Simulation summary

When gaseous ZnH(NMe2) (name: (dimethylamido)hydridozinc) is calculated with binary-encounter-Bethe (BEB) theory on G0W0 levels//ωB97X-D3(BJ) (remark: not checked against measurements), the total electron-impact ionization cross section at 8 eV is 0.00612 Å², the total electron-impact ionization cross section at 10 eV is 0.367 Å², the total electron-impact ionization cross section at 12 eV is 0.810 Å², the total electron-impact ionization cross section at 15 eV is 1.96 Å², the total electron-impact ionization cross section at 20 eV is 4.40 Å² and the total electron-impact ionization cross section at 30 eV is 7.99 Å².